DD-PBE0 on HSE06 geometries run on hafnium orthosilicate (HfSiO4) (space group I4_1/amd, #141), Y_Hf-Al_Si, charge -1, spin 1/2, about Cs symmetry, nucleus: Al with 4 O at 1.70 to 1.79 Å, part of the defect, 1.79 Å from the atom with the most spin (remark: the sign means little, as η is near 1) finished: e²qQ/h of ²⁷Al = -13.6 MHz